Compound  System  Method  Remark  Forward barrier [eV]  Reaction energy (final less initial state) [eV]
O vacancy near the interface of SiO2 on the (0001) and (000-1) faces of 4H-SiC  3.1 Å into the amorphous SiO2 from interface 1, the Si face, (0001), of 4H-SiC against SiO2, total charge 0, reaction: Si-Si + a free H atom → Si• + H-Si, or a bridge of H  LC-ωPBE  one path at one site in one model; the reactants have a lower arrangement; not checked against measurements  1.13  -1.22